We ran vdW-DF on Y3Ti3Al2C2 in P4mm and found that its DOS within ~0.4 eV of E_F is 0.680 states/eV per atom.
When CdCl8Li6 in Fm-3m is calculated with PBEsol+D3(BJ), the bulk modulus is 36 GPa.
We ran HSE06@PBE on a sheet of Ge4SSe3 in Pmc21 (1 layer) and found that its computed E_g (direct) is 1.833 eV.
We ran DFT (PBE) on the neutral point defect V_B in B2C4Li in Cmmm (28-atom cell, from the pure elements) and found that its defect formation enthalpy ΔH_f is 3.08 eV.
When the point defect Ge_Si in LiRh2Si2 in P4/mbm (1 in 12) is calculated with r2SCAN meta-GGA, the DOS within ~0.4 eV of E_F is 0.239 states/eV per atom.
We ran PBE+D3(BJ) on the (010) surface of Ca2SnO4 in Pbam (14.5 Å film) (remark: doubtful: it includes the strain energy of another functional's geometry) and found that its E_surf is 1.66 J m-2.
When ordered Mg0.5Zn0.5Se in R3m is calculated with HSE06+D3(BJ), the computed largest energy gap near the Fermi level is 2.767 eV and the computed gap between the highest occupied and lowest unoccupied levels is 2.767 eV.
We ran DFT (PBEsol) on the beta-P2W(010) surface (16.8 Å film) and found that its vacuum work function is 4.96 eV.
When O4SnZr in Cmmm is calculated with HSE06@PBE, the computed E_gap is 4.21 eV.
We ran MS2 on N substituting for O (3-fold site) in ZrO2 in Pca21 (12.5% N) and found that its total spin magnetic moment of the cell is 1 Bohr magnetons and its largest local magnetic moment (spin contribution) is 0.539 Bohr magnetons.
We ran DFT (PBEsol) on Ag2CuIn in P3m1 and found that its formation energy per atom is 0.11 eV atom⁻¹.
When TaNb3P4 in C2 is calculated with DFT-LDA, the formation energy per atom is -1.10 eV atom⁻¹.